DFT results

Crystal; Space group; System; Functional; Remark; Result; observed
ordered WSe₁.₅Te₀.₅; P3m1; Sb incorporated on the Te sublattice (SbTe), on 1 of 4 sublattice sites; PBE+D3(BJ); doubtful: the moment doesn't fit the electron count, so bands are partly filled on this k-mesh; "computed largest spacing between adjacent energy levels near the Fermi level 0.663 eV; computed HOMO-LUMO gap 0.000 eV"; -
ordered Hf₀.₂₅Zr₀.₇₅; P6̄m2; -; PBEsol; -; θD^el 247.0 K; -
SnPb₃Se₂Te₂; C2/m; -; PBEsol; -; smallest interatomic separation 3.012 angstrom; -
ordered LiSn₀.₅Ge₀.₅NO; Pc; -; PBEsol; -; electron effective mass m* 0.34 m_0; -
InSb (indium(III) antimonide); -; (110)-oriented surface, 4.7-Å-thick slab; PBE; -; electron affinity χ 3.76 eV; electron affinity = 4.59 eV (single crystal, (110) face, photoelectric threshold minus gap)
ordered YSc₀.₅In₀.₂₅Ga₀.₂₅N₂; Cm; -; PBEsol; -; "hole effective mass (harmonic mean over directions) 0.566 m_0; mixing energy relative to Y₂ScInN₄ and Y₂ScGaN₄ in the C2/m structure 3.035 meV/atom"; -
ordered InSe₀.₇₅S₀.₂₅; P3m1; Bi incorporated on the Se sublattice (BiSe) (site 1 of 3), on 1 of 12 sublattice sites; PBE+D3(BJ); doubtful; "total spin moment per cell 0.346 μB; maximum site-projected spin moment 0.083 μB"; -
ordered Sn₀.₅Ge₀.₂₅Si₀.₂₅; P3m1; (112̄0)-oriented surface, hydrogen-terminated film, 6.4 Å thick; PBE; -; surface energy γ relative to the bulk crystal and gas-phase H₂ 0.164 J/m^2; -